Calculated properties

With HISS, we obtain for CdHgS2 (110) [I-42d] (8.3 Å film) a calculated Eg^dir of 2.428 eV.
Calculations on K4Au4SeS7 [Imm2] with MACE-MPA-0 (machine-learned potential) yield a mean atomic volume of 27.3 Å^3/atom.
Calculations on O substituting for F in a sheet of TiF (1 in 18) with hybrid DFT (HSE06) (remark: doubtful) yield a work function of 4.42 eV.
Calculations on the (11-20) surface of RuCu2Al6 [P-3m1] (8.1 Å film) with r2SCAN+SOC yield a work function of 4.53 eV.
Calculations on HgSnSe [P3m1] with rSCAN (remark: doubtful: it includes the strain energy of another functional's geometry) yield a formation energy from the elements of -0.24 eV atom⁻¹.
With DFT (PBEsol), we obtain for a Br dopant on a S site (Br_S) in UOS [P4/nmm] (1 in 8) a net spin magnetisation per cell of 16.39 μ_B and a maximum local spin moment of 1.676 μ_B.
With hybrid DFT (HSE06), we obtain for a (110) surface slab of Ru4RhAl5 (about 9 Å thick ({310} on the underlying cubic axes), with Pt for the outermost Al) a work function of 4.62 eV.
Calculations on a Pb dopant on a Sn site (Pb_Sn) in chalcopyrite ZnSnAs2 [I-42d] (1 in 8) with DFT (r2SCAN) yield a ΔE_sub of 0.57 eV.
Calculations on a Hf dopant on a Ca site (Hf_Ca) in CaY2Al9 [R-3m] (1 in 4) with BLYP yield an electronic density of states near the Fermi level (within about 0.4 eV) of 0.480 states/eV per atom.
Calculations on Ba2MgS2I2 (100) [I4/mmm] (7.4 Å film) with r2SCAN+rVV10+SOC yield an E_vac − E_VBM of 4.40 eV.
With DFT (r2SCAN), we obtain for a neutral Al antisite on the Ni site (Al_Ni) in Ti2PtNiCu2Al2 [P-4m2] (32-atom cell, from the pure elements) a ΔEf of 1.23 eV.
With hybrid DFT (HSE06), we obtain for VMo2TaS8 [Pmm2] an electronic density of states near the Fermi level (within about 0.4 eV) of 0.304 states/eV per atom.